DFT (r2SCAN) predicts that BaPbCu$_4$O$_4$ (barium lead copper oxide) (P2/c) has a net magnetization of 0.0 μB per atom.
hybrid DFT (HSE06) predicts that Cu$_4$SiP$_8$ (I4$_1$/a) has an enthalpy of formation of -0.2 eV atom⁻¹.
r²SCAN+rVV10 gives SnMo$_2$O$_8$ (tin molybdenum oxide) (P$\bar{3}$m1) a mass per unit volume of 4.35 g cm⁻³, an E$_{compound}$ − E$_{competing}$ phases of 61 meV/atom and an E$_{coh}$ of 5.47 eV atom⁻¹.
r²SCAN+rVV10 gives Ra$_2$MnO$_4$ (radium manganese oxide) (Imm2) a V/N of 16 A^3/atom.
r²SCAN+U+V (U and V by linear response) predicts that K$_2$NiPdF$_6$ (potassium nickel palladium fluoride) (P4/mmm) (element: Pd) has a maximum local magnetic moment (r2SCAN+U+V) of 1.75 Bohr magnetons.
r²SCAN linear response, mean field gives A-site-ordered perovskite DyCu3Fe4O12 a mean-field T_N from linear-response exchange constants of 841 K.
r²SCAN+rVV10 gives LiSrVO$_4$ (lithium strontium vanadium oxide) (P2$_1$) a V/N of 13 A^3/atom.
DFT (r2SCAN) gives tetragonal MoBO4 (#141) a largest site-resolved magnetic moment of 0.51 Bohr magnetons, a magnetic polarization J of 0.00 T and a FM stabilisation energy against the most favourable competing order of -77 meV per magnetic atom.
r²SCAN+rVV10 predicts that Cs$_2$SnI$_6$ (cesium tin iodide) (Fm$\bar{3}$m) (gap: HSE06, wavelength: 589, thickness: 500) has a calculated Kane energy parameter of the lowest vertical band-to-band transition of 0.00 eV.
DFT (r2SCAN) predicts that NaMoSi$_2$O$_6$ (P$\bar{1}$) has a calculated smallest valence-to-conduction band separation at the same k-point of 2.42 eV.
r²SCAN+rVV10 predicts that Rb$_2$AsTe$_2$ (P$\bar{1}$) (remark: the crystal is unstable) has an exothermicity of the O$_2$ uptake reaction of 5.23 eV per molecule.
DFT (PBE) gives Lu$_2$Fe$_3$Si (lutetium iron silicide) (P6$_3$/mmc) a mass per unit volume of 9.85 g cm⁻³, an E$_{compound}$ − E$_{competing}$ phases of -12 meV/atom, an E$_{coh}$ of 5.01 eV atom⁻¹ and a D(E$_F$) of 0.46 per eV per atom.
r²SCAN+rVV10 predicts that NaVF$_3$ (sodium vanadium fluoride) (Fddd) has a largest site-resolved magnetic moment of 2.24 Bohr magnetons, a magnetic polarization J of 0.00 T and a FM stabilisation energy against the most favourable competing order of -44.7 meV per magnetic atom.
r²SCAN+rVV10 predicts that Ca$_2$BiNbO$_6$ (calcium bismuth niobium oxide) (R3) has a net magnetization of 0.0 μB per atom.
DFT (r2SCAN) predicts that Li$_2$AgO$_2$ (lithium silver oxide) (P$\bar{4}$m2) has an enthalpy of formation of -1.2 eV atom⁻¹.
DFT (r2SCAN) predicts that ScTiB$_4$ (scandium titanium boride) (P6/mmm) has an enthalpy of formation of -1.0 eV atom⁻¹.
DFT (r2SCAN) predicts that NaGdSiS$_4$ (P2$_1$2$_1$2$_1$) (remark: the magnetic order is undecided) has a largest site-resolved magnetic moment of 6.98 Bohr magnetons, a magnetic polarization J of 0.00 T and a FM stabilisation energy against the most favourable competing order of 0.0 meV per magnetic atom.
DFT-LDA predicts that LiNi$_3$Si (lithium nickel silicide) (R3m) has a V/N of 10 A^3/atom.
DFT (PBEsol) predicts that Fe$_2$Ni$_6$N (iron nickel nitride) (Fm$\bar{3}$m) (remark: the magnetic order is undecided) has a net magnetization of 1.0 μB per atom.
DFT (r2SCAN) gives Li2MgO2 (Fdd2) a calculated bandgap of 4.8 eV.
rev-vdW-DF2 gives PbO (lead oxide) (Cmce) a mass per unit volume of 8.26 g cm⁻³ and an E$_{compound}$ − E$_{competing}$ phases of 29 meV/atom. As measured, PbO (phase not stated) has a density of 9.13 g/cm³.
r²SCAN+rVV10 predicts that InTaS$_2$ (indium tantalum sulfide) (P$\bar{6}$m2) has a calculated bandgap of 0.0 eV.
r²SCAN+U gives NaPdTiCl$_7$ (sodium palladium titanium chloride) (C2/m) an enthalpy of formation of -1.4 eV atom⁻¹.
DFT (r2SCAN) predicts that RbBaAlF$_6$ (rubidium barium aluminum fluoride) (P6$_3$mc) has a V/N of 15 A^3/atom.